With r²SCAN+U, we obtain for vanadium dichloride (VCl$_{2}$) in Fd$\bar{3}$m, #227 a site magnetic moment (max.) of 2.49 μ_B, a μ_0M_s of 0.00 T and a min(E$_{non}$-FM) − E$_{FM}$ of -25 meV per magnetic atom. With r2SCAN, we obtain for AgMo$_{4}$O$_{6}$F$_{14}$ in P$\bar{1}$, #2 a site magnetic moment (max.) of 0.48 μ_B, a μ_0M_s of 0.00 T and a min(E$_{non}$-FM) − E$_{FM}$ of -28 meV per magnetic atom. With r²SCAN+U, we obtain for LaCoO2 in R-3m a site magnetic moment (max.) of 1.80 μ_B, a μ_0M_s of 0.00 T and a min(E$_{non}$-FM) − E$_{FM}$ of -8 meV per magnetic atom. With r2SCAN, we obtain for Zr3RuIr2Sn3 in I-4m2 a site magnetic moment (max.) of 0.09 μ_B, a μ_0M_s of 0.05 T, a magnitude of the spin polarization at the Fermi level of 2 % and a min(E$_{non}$-FM) − E$_{FM}$ of 0.0 meV per magnetic atom. Calculations on MgCrP$_{2}$O$_{7}$ in P$\bar{1}$, #2 with r²SCAN+U yield a site magnetic moment (max.) of 3.13 μ_B, a μ_0M_s of 0.00 T and a min(E$_{non}$-FM) − E$_{FM}$ of -4 meV per magnetic atom. Calculations on BiNiReO$_{6}$ in P$\bar{1}$, #2 with r²SCAN+U yield a site magnetic moment (max.) of 1.69 μ_B, a μ_0M_s of 0.00 T and a min(E$_{non}$-FM) − E$_{FM}$ of -5 meV per magnetic atom. Calculations on KNiPt$_{3}$O$_{8}$ in R$\bar{3}$m, #166 with r²SCAN+U yield a site magnetic moment (max.) of 1.51 μ_B, a μ_0M_s of 0.06 T, a magnitude of the spin polarization at the Fermi level of 100 % and a min(E$_{non}$-FM) − E$_{FM}$ of 4 meV per magnetic atom. Calculations on PtF3 in R-3 with r2SCAN yield a site magnetic moment (max.) of 1.24 μ_B, a μ_0M_s of 0.22 T and a min(E$_{non}$-FM) − E$_{FM}$ of 6 meV per magnetic atom. Measurements on it find a saturation moment per atom of 0.2 μB (LiSbF6 type, 4.2 K, magnetization vs 1/H).